Compound, Space group, Case, Functional, Remark, Result, experimental value
BaSrZr2O6, Pmm2, -0.75% biaxial strain in the (001) plane, DFT-r2SCAN, -, volume 14.4 Å^3/atom, -
ordered Ba₀.₅Sr₀.₅TiO₃, "Pm, #6", +3% [100] uniaxial strain, DFT-HSE06, -, calculated VBM–CBM gap 3.38 eV, "Ba0.5Sr0.5TiO3 (alloy, Pm-3m): optical gap 3.05 eV (film, spin-coated at 5500 rpm on Si(100), annealed 850 C, reflectance Tauc plot)"
ordered Sc₀.₆Al₀.₄N, "C2/m, #12", -, DFT-PBE, -, unit-cell parameter a 9.627 Å; cell parameter along the b axis 4.415 Å; lattice constant c 6.791 Å; crystallographic density Dx 4.136 g/cc; ⟨dNN⟩ 2.090 Å; lattice angle β of the conventional cell 133.9 deg, -
AlBaBO₃F₂, "P-62c, #190", -, revPBE, -, enthalpy of formation -3.04 eV/atom, -
MoCrS₆, "P4/mmm, #123", 4 GPa, vdW-DF-C09, -, net magnetic moment μ 0.09 μB per atom, -
RuCoNiSi6, P3m1, -, vdW-DF-cx, -, calculated VBM–CBM gap 0.00 eV, -
Ti2SnSiO8, Pmmm, at 4 GPa, DFT-r2SCAN, -, longest O bond length in the first coordination shell 2.063 Å; (V − V0)/V0 -1.613 %, -
tetragonal LiH₂N, -, -3% equibiaxial strain in (110), DFT-PBEsol, -, static k value 6.5, -
Al₇Cu, "C2/m, #12", -, EAM (force field), -, volume 14.8 Å^3/atom, -
AlLu₃O₆, "Pm, #6", -, DFT-PBE, doubtful: it includes the strain energy of another functional's geometry, enthalpy of formation -3.04 eV/atom, -
HfZrS4, -, "sheet, +3.6% uniaxial strain along a shortest lattice vector", DFT-PBE, -, VBM depth below vacuum 6.45 eV, -
AlInO₃, "R3c, #161", -, DFT-PBE, without LO-TO splitting, highest phonon wavenumber at q = 0 (without LO–TO splitting) 656 cm-1, -